DFT results

* Zr4RuPt3Si4 in Pm, +2% axial strain in the [010] direction: revPBE density of states within about 0.4 eV of the Fermi level 0.527 states/eV per atom
* CdZrO3 in R3c, +3% [1-100] uniaxial strain, lateral dimensions fixed: DFT (PBEsol) mean distance to the nearest neighbour 2.103 Å, shortest distance from Cd to its first shell of neighbours 2.243 Å, longest distance from Cd to its first shell of neighbours 2.544 Å